DFT results

At the derived from a search for surface states (r²SCAN+rVV10) level, cubic indium aluminum phosphide In<sub>3</sub>AlP<sub>4</sub> in No. 215 shows a share of the crystal's semilocal gap that the face keeps of 87 %.
According to derived from a search for surface states (r²SCAN), tetragonal BaAg<sub>2</sub>GeS<sub>4</sub> in No. 121 (remark: may differ on a face or cut of like energy) has a share of the crystal's semilocal gap that the face keeps of 100 %.